Task: estimate the DFT-r2SCAN result for fluorine trapped by the niobium vacancy in NbB₂ (P6/mmm, No. 191) (remark: not checked against measurements; the real crystal is probably full of vacancies, unlike this ideal one).
Answer: log₁₀(N_vac/N_host) for a trapped F fraction of 0.5 at T = 100 °C -46.4, log₁₀(N_vac/N_host) for a trapped F fraction of 0.5 at T = 400 °C -26.2 and log₁₀(N_vac/N_host) for a trapped F fraction of 0.5 at T = 800 °C -16.8

Task: estimate the PBEsol on rescaled r2SCAN geometries result for fluorine trapped by the nitrogen vacancy in Ti₂AlN (P6₃/mmc, No. 194) (remark: not checked against measurements).
Answer: log₁₀(N_vac/N_host) for a trapped F fraction of 0.5 at T = 100 °C -14.2, log₁₀(N_vac/N_host) for a trapped F fraction of 0.5 at T = 400 °C -8.0 and log₁₀(N_vac/N_host) for a trapped F fraction of 0.5 at T = 800 °C -5.1